Simulation summary

With HSE03, we obtain for a two-dimensional (2D) nanosheet of ZrSSe a valence band maximum below the vacuum level of 6.20 eV. With HSE06, we obtain for a two-dimensional (2D) nanosheet of In2TeSe (remark: doubtful) a valence band maximum below the vacuum level of 6.06 eV. Calculations on a two-dimensional (2D) nanosheet of MoZrTaS6 (lattice parameters set to MoZrTaSe6 values) with r2SCAN yield a valence band maximum below the vacuum level of 5.86 eV. Calculations on a two-dimensional (2D) nanosheet of HfZrS2Se2 (+1.5% in-plane biaxial strain) with PBE yield a valence band maximum below the vacuum level of 6.01 eV. With LAK, we obtain for a two-dimensional (2D) nanosheet of silicon phosphide (+1% in-plane biaxial strain) a valence band maximum below the vacuum level of 6.04 eV. Calculations on a two-dimensional (2D) nanosheet of bismuth telluride with r2SCAN+D3(BJ) yield a valence band maximum below the vacuum level of 5.58 eV. Calculations on a two-dimensional (2D) nanosheet of GeInSbSe4 (lattice parameters set to GeBiSbSe4 values) with rev-vdW-DF2 (remark: doubtful) yield a valence band maximum below the vacuum level of 5.54 eV. With LDA, we obtain for a two-dimensional (2D) nanosheet of Ga4N3Cl3 (remark: doubtful) a valence band maximum below the vacuum level of 6.79 eV.